Computed values

| formula | space group | theory | vL (polycrystal) [km s⁻¹] | transverse acoustic velocity vT in polycrystalline form [km s⁻¹] | θD from elastic constants [K] |
|---|---|---|---|---|---|
| orthorhombic ordered In₀.₇₅Ga₀.₂₅As₀.₅Sb₀.₅ | Fmm2 | PET-MAD-S 1.6 (machine-learned potential) | 3.862 | 2.112 | 225.6 |
| orthorhombic Cs₃KRb₂S₆ | Imm2 | GGA-PBEsol | 2.657 | 1.244 | 123.9 |
| NaCl-type MgTe | - | HSE12 | 4.468 | 2.651 | 295.0 |
| cubic CsVCl₆ | F4̄3m | SevenNet-l3i5 (machine-learned potential) | 1.793 | 0.898 | 90.88 |
| orthorhombic CaLa₂AgAu₅ | Amm2 | GGA-PBEsol | 2.846 | 1.143 | 135.8 |
| monoclinic NaLa₂TlSe₂S₂ | P2/m | GGA-PBEsol | 3.592 | 2.001 | 217.4 |
| cubic Ba₃Pd₄Zn₄ | I4̄3m | MACE-MPA-0 (machine-learned potential) | 3.213 | 1.601 | 184.6 |
| cubic Sr₆ZrO₈ | Fm3̄m | SevenNet-l3i5 (machine-learned potential) | 5.856 | 3.391 | 428.8 |
| MgTl2SiTe3Se | Cm | GGA-PBEsol | 2.582 | 1.422 | 153.2 |
| monoclinic CaLa₃Pt₂Si₂ | Pm | r²SCAN | 3.720 | 1.737 | 197.7 |
| monoclinic ordered Ga₀.₂In₀.₈As₀.₁P₀.₃Sb₀.₆ | Pm | PET-MAD-S 1.6 (machine-learned potential) | 3.898 | 2.108 | 224.9 |
| tetragonal ZrRu₂SiGe | I4mm | HISS | 6.318 | 3.329 | 442.8 |
| monoclinic Sn₂GeTeSe₃ | Cm | LDA | 3.482 | 1.717 | 194.4 |
| orthorhombic ordered Al₀.₇₅In₀.₂₅P₀.₂₅As₀.₂₅Sb₀.₅ | Amm2 | PET-OMat-S (machine-learned potential) | 4.764 | 2.680 | 294.7 |
| monoclinic ordered In₀.₅Ga₀.₅B₂As₃ | Cm | r²SCAN | 6.197 | 3.809 | 486.3 |
| monoclinic Sc₅SiSe₂S₂ | C2/m | GGA-PBEsol | 6.330 | 3.661 | 456.2 |